Computed values

We ran HSE06 ΔSCF on a Ge atom (bonded to 2 Si at 2.40 to 2.55 Å and 1 Ge at 2.46 Å; 2.0 Å from the defect's centre; 6.3 Å into the Si0.5Ge0.5 from the interface) at a Ge vacancy (charge 0; 4.9 Å into the Si0.5Ge0.5 from the interface) in a stack of pseudomorphic Si0.5Ge0.5 on Si(001) (remark: atoms' shifts narrowly missed their lab check; one small model of the interface) and found that its shift in the germanium 2p core-electron binding energy from its mean inside the pristine Si₀.₅Ge₀.₅ is -0.05 eV.

We ran PBEsol ΔSCF on r²SCAN geometries on an Ir-on-Ge substitution (IrGe) in rutile germania [P4₂/mnm] (charge -1, atom: Ge with 6 O at 1.84 to 1.93 Å, 2.9 Å from the defect) (remark: such values missed their lab check) and found that its Ge 2p core-level shift relative to the perfect crystal is -0.62 eV.

We ran PBEsol ΔSCF on r²SCAN geometries on Ga on Al's site next to Ge on Al's site in α-Al2O3 [R-3c] (charge +1, atom: Ge with 6 O at 1.86 to 1.95 Å, part of the defect) (remark: such values missed their lab check) and found that its Ge 2p core-level binding energy shift relative to substitutional Ge on the Al site in charge state +1 is -0.06 eV.

We ran r²SCAN ΔSCF on HSE06 geometries on a Ge atom (bonded to 4 O at 1.71 to 1.85 Å; 2.3 Å from the defect's centre; 3.3 Å into the amorphous GeO2 from the interface) at interstitial H (charge +1; 1.7 Å into the amorphous GeO2 from the interface) in a stack of Ge(001)–GeO₂ interface (remark: atoms' shifts narrowly missed their lab check; one small model of the interface) and found that its Ge 2p core-level shift (CLS) referenced to the same atom in the defect-free cell is 0.91 eV.

We ran PBEsol ΔSCF on r²SCAN geometries on a complex of a Ge-on-Si substitution and a Ge-on-Si substitution (GeSi–GeSi) in β-silicon nitride [P6₃/m] (charge -2, atom: Ge with 4 N at 1.78 to 1.88 Å, part of the defect) (remark: such values missed their lab check) and found that its Ge 2p core-level binding energy shift relative to substitutional Ge on the Si site in charge state 0 is -1.17 eV.

When P on Ge's site next to Sn on Ge's site in diamond-cubic Ge [Fd-3m] (at the measured lattice, charge +1, atom: Ge with 1 P at 2.41 Å and 3 Ge at 2.45 to 2.47 Å, 2.4 Å from the defect) is calculated with r²SCAN ΔSCF (remark: such values missed their lab check; one k-point can split like atoms by about 0.3 eV), the Ge 2p core-level shift relative to the perfect crystal is 0.60 eV, the initial-state component of the germanium 2p XPS chemical shift, referenced to the defect-free host is 0.56 eV and the final-state contribution to the Ge 2p core-level shift relative to the perfect crystal is 0.04 eV.

We ran r²SCAN ΔSCF on HSE06 geometries on a Ge atom (bonded to 3 Si at 2.38 to 2.48 Å; 2.2 Å from the defect's centre; 3.2 Å into the Si0.75Ge0.25 from the Si0.75Ge0.25/SiO2 interface at the channel's upper face) at a Si vacancy (charge -1; spin moment 1 μB; 1.7 Å into the Si0.75Ge0.25 from the Si0.75Ge0.25/SiO2 interface at the channel's upper face) in a stack of HfO2/SiO2 on Si0.75Ge0.25(001) strained to Si (remark: atoms' shifts narrowly missed their lab check; one small model of the interface; the alloy is an ordered stand-in; the mean of any spin-split line; atoms move off their sites) and found that its Ge 2p core-level shift (CLS) referenced to the same atom in the defect-free cell is -1.01 eV.